First-principles data

Calculations on Br(O) in bixbyite Sc2O3 with DD-RSH-CAM (remark: a further charge may be stable; this method missed its lab check) yield a lowest stable charge state of -1 e.
With r2SCAN with HSE06 band edges, we obtain for Pd(In) in cubic ordered In0.25Al0.75P [No. 215] (atomically ordered alloy) a lowest stable charge state of -2 e.
With hybrid DFT (HSE06), we obtain for Ir on Mg's site in MgZn7Se8 [F-43m] (an ordered alloy) a lowest stable charge state of -1 e.
Calculations on W(Ge) in triclinic ordered GeSe0.25S0.75 [No. 2] (ordered alloy, Wyckoff position 2i, coordinated by 3 S at an average distance of 2.44 Å) with DD-RSH-CAM (remark: a charge may not be stable) yield a lowest stable charge state of -2 e.
Calculations on Ar(i) in Aurivillius-phase SrBi2Ta2O9 [No. 36] with DD-RSH-CAM (remark: the carriers may be the host's own; a lower state may be missing; this method missed its lab check) yield a lowest stable charge state of 0.00 e.
With r2SCAN with HSE06 band edges, we obtain for Fe(Y) in trigonal YOF (remark: a charge may not be stable; the carriers may be the host's own; this method missed its lab check) a lowest stable charge state of -3 e.
With r2SCAN with HSE06 band edges, we obtain for Er(Zn) in cubic ordered ZnSe0.25S0.75 [No. 215] (atomically ordered alloy) (remark: a charge may not be stable; a further charge may be stable; this method missed its lab check) a lowest stable charge state of -1 e.
Calculations on a Ru atom occupying a Dy lattice site in bixbyite Dy2O3 (Wyckoff 8a site, 6-fold coordinated by O, mean neighbour distance 2.28 Å) with DD-RSH-CAM (remark: a charge may not be stable) yield a lowest stable charge state of -3 e.
With hybrid DFT (HSE06), we obtain for F(As) in luzonite-type Ga0.75Al0.25As (atomically ordered alloy) (remark: a charge may not be stable) a lowest stable charge state of -2 e.
With hybrid DFT (HSE06), we obtain for Pt on Mg's site in Mg3CdTe4 [P-43m] (an ordered alloy) (remark: a charge may not be stable) a lowest stable charge state of -2 e.
Calculations on Si(S) in 2H-MoS2 [No. 194] with DD-RSH-CAM (remark: a charge may not be stable) yield a lowest stable charge state of -2 e.
Calculations on W(i) in cubic ordered Ga0.75Al0.25P [No. 215] (atomically ordered alloy) with DD-RSH-CAM (remark: a lower state may be missing; this method missed its lab check) yield a lowest stable charge state of 0.00 e.